Simulation summary

sapphire (aluminum(III) oxide), interstitial C, charge +1, spin 1/2, about C1 symmetry, nucleus: Al with 5 O at 1.80 to 2.06 Å and 1 C at 1.86 Å, 1.86 Å from the atom with the most spin by DFT-HSE06 (remark: this charge is never the stable one) -> ²⁷Al quadrupolar coupling constant -19.4 MHz, ηQ 0.39, net unpaired spin inside the atomic Voronoi polyhedron 0.007 electrons, Ns↑ − Ns↓ in the atom's PAW sphere -0.003 electrons, PAW-sphere p spin population of the atom -0.002 electrons, d contribution to the site's PAW-sphere spin magnetisation 0.004 electrons
wurtzite AlN in P63mc, C on N's site next to a vacancy of N, charge -1, spin 1/2, about Cs symmetry, nucleus: Al with 3 N at 1.89 to 1.91 Å, 3.07 Å from the atom with the most spin by DD-PBE0 on HSE06 geometries -> ²⁷Al quadrupolar coupling constant 5.61 MHz, net unpaired spin inside the atomic Voronoi polyhedron 0.159 electrons